DFT results

Calculations on NiIrSi (space group F-43m) with r²SCAN yield an elastic constant (C11) of 385 GPa, an elastic constant (C12) of 157 GPa and an elastic constant (C44) of 73.7 GPa.

With r²SCAN, we obtain for tetragonal La4Co2Rh (space group I-42d) a calculated band gap of 0.00 eV.

With r²SCAN, we obtain for tetragonal Ti4GaSb (space group P4/mcc) a net moment of 0.00 μB per atom.

With r²SCAN, we obtain for tetragonal Y4ScIr5 (space group P4/mmm) a wavelength (dip in reflectance) of 450 nm and a reflectance (dip in reflectance) of 30 %.

Calculations on monoclinic RbCoIrCl6 (space group C2) with r²SCAN+U+rVV10 yield a mean Bader basin volume (Rb) of 28.4 Å³, a mean Bader basin volume (Co) of 10.6 Å³, a mean Bader basin volume (Ir) of 14.8 Å³ and a mean Bader basin volume (Cl) of 28.2 Å³.

With r²SCAN, we obtain for monoclinic Ca4InSi (space group C2/c) an interband ε2 (0.5 eV) of 21, an interband ε2 (0.75 eV) of 39, an interband ε2 (1 eV) of 31, an interband ε2 (1.25 eV) of 26, an interband ε2 (1.5 eV) of 23 and an interband ε2 (2 eV) of 12.

Calculations on Zn3(AsO4)2 (space group C2/c) with r²SCAN yield a shear modulus of 17.3 GPa, a Young's modulus of 41.7 GPa, a Poisson ratio of 0.21, a density of 4.52 g/cm³, a hydrostatic bulk modulus of 10.2 GPa and a universal anisotropy index of 8.8. In experiments on Zn3(AsO4)2 (phase not stated), the density is 4.913 g/cm³ (288 K).

Calculations on tetragonal Y5RhZn4 (space group P4/mmm) with r²SCAN yield a unscreened plasma energy of free electrons of 4.09 eV, a least unscreened plasma energy over polarisations of 3.21 eV, a lowest plasmon of 12.68 eV, a plasmonic quality −ε1/ε2 at 633 nm of 0.05, a sunlight absorbed by an opaque piece of 46 % and a daylight through a 10 nm film of 32 %.

With r²SCAN, we obtain for Ti2CuBi3 (space group P-4m2) a mean interband ε2 from 800 to 2500 nm of 29.

Calculations on SrCr2P2 (space group I4/mmm) with r²SCAN yield a shear modulus of 38.5 GPa, a Young's modulus of 96.3 GPa, a Poisson ratio of 0.25, a density of 4.46 g/cm³, a hydrostatic bulk modulus of 64.4 GPa and a universal anisotropy index of 0.26.

With r²SCAN+rVV10, we obtain for rhombohedral Sb2TeCl (space group R-3m) an electrons per atom (filled shells, Te 5p) of 4.2, a band centre from the valence band top (filled shells, Te 5p) of -3.47 eV, an electrons per atom (filled shells, Cl 3p) of 5.4 and a band centre from the valence band top (filled shells, Cl 3p) of -4.33 eV.

Calculations on cubic NiPt2Se4 (space group Fd-3m) with r²SCAN yield an absorption of a small sphere in water (400 to 700 nm) of 20 μm²/μm³ and an absorption of a small sphere in water (700 to 1350 nm) of 3.6 μm²/μm³.